With r2SCAN with HSE06's shift, we obtain for amorphous Zn75W14Sn11 oxide (remark: a learned potential made the glass) a calculated Tauc gap of 3.21 eV and a refractive index at 633 nm of 2.063.

Calculations on a-Si₀.₅₈N₀.₃₃O₀.₀₉ (2.595 g/cm3) with r2SCAN+rVV10 (remark: a learned potential made the glass) yield a Young's modulus of 155 GPa, a mean coordination of 3.45, a mean bond length of 1.937 Å, a formation energy of -0.860 eV/atom and a pressure of -2.0 GPa.

Calculations on a-Hf₀.₄₃Al₀.₃₇Zr₀.₂O₁.₈₁₅ with r2SCAN with HSE06's shift (remark: a learned potential made the glass) yield a calculated Tauc gap of 5.46 eV and a refractive index at 633 nm of 1.980.

With r2SCAN+rVV10, we obtain for amorphous Lu50Zr31Hf19 oxide (remark: a learned potential made the glass) a density of 8.083 g/cm³, a Young's modulus of 134 GPa, a mean coordination of the cations of 6.27, a mean bond length of 2.182 Å and a formation energy of -3.73 eV/atom.

With r2SCAN with HSE06's shift, we obtain for a-Hf₀.₅₈Ti₀.₂₅Si₀.₁Ta₀.₀₇O₂.₀₃₅ (remark: a learned potential made the glass) a calculated Tauc gap of 4.39 eV and a refractive index at 633 nm of 2.128.

Calculations on a-B₀.₆Si₀.₄O₁.₇ with DFT-r2SCAN (remark: a learned potential made the glass) yield a static dielectric constant of 3.58.

Calculations on non-crystalline HfO2-ZrO2-Bi2O3 (37 mol% ZrO2 and 5.8 mol% Bi2O3, balance HfO2) with r2SCAN+rVV10 (remark: a learned potential made the glass) yield a density of 8.075 g/cm³, a Young's modulus of 139 GPa, a mean coordination of the cations of 6.36, a mean bond length of 2.139 Å and a formation energy of -3.47 eV/atom.

With DFT-r2SCAN, we obtain for a-Zr₀.₅₇Si₀.₂₆Hf₀.₁₇O₂ (remark: a learned potential made the glass) a static dielectric constant of 17.9.